Computed values

With r2SCAN+rVV10, we obtain for an O atom (in C5H15N2O3Sn; bonded to 2 O) of the adsorbed product of the step O-SnMe(NMe2)2* + O3 → O-Sn(NMe2)2(OOOMe)* (earlier: SnMe(NMe2)3 binds at O-H and loses NMe2 as HNMe2) on α-cristobalite SiO2(101) with 4.9 single silanols per nm² (coverage 0.61 per nm²) (remark: the product may have lower forms) a smallest bonded O–O distance of 1.43 Å, a largest bond length d(O–O) of 1.44 Å and a z coordinate relative to the highest non-hydrogen atom of the slab without adsorbate of 3.0 Å.